DFT results

Crystal & Case & Method & Remark & Result \\
\hline
α-cristobalite SiO$_{2}$(101) with a single-silanol density of 4.9 nm⁻² & reaction O-GeH3* + NH3 → O-GeH2(NH2)* + H2 (co-reactant's ligand exchange; following O-H* + Ge2H6 → O-GeH3* + GeH4; the grafted Ge is bonded to one O of the surface; GeH3 = germyl), in-plane supercell area of 1.63 nm² & r2SCAN+rVV10 & - & top of the slab's occupied states referenced to vacuum after the step once any gaseous product has left -7.29 eV; energy of the slab's lowest unoccupied state relative to the vacuum level after reaction and removal of any gas-phase product -1.05 eV; μ$_{after}$ − μ$_{before}$ for the surface in this step (per cell, outward component, without any gaseous product) 0.32 e Å \\
bare (111) surface of Cu$_{2}$O & etch step HCl(g) → Cl (on 1 Cu) + H (on 1 O), with the surface's Cu-Cu formed, and Cu-Cu parted (HCl splitting its H-Cl bond, starting over Cu and O), simulation cell of 1.24 nm² & r2SCAN+rVV10 & the surface is metastable, as it has a lower form & E$_{HOMO}$ − E$_{vac}$ of the slab before reaction -5.20 eV; pre-reaction lowest unoccupied energy level of the slab with respect to vacuum -4.31 eV; change in outward dipole moment per cell from the initial surface to the adsorbed products -0.06 e Å \\